Simulation summary

Si on Ta's site in amorphous Ta40W35Si25, mean over sites by RPBE on r2SCAN geometries (remark: not checked against measurements; a learned potential made the glass; only 2 sites gave a value; sites were chosen for an easy hop of the host's atom) -> barrier to hop into a neighbouring Ta vacancy 0.12 eV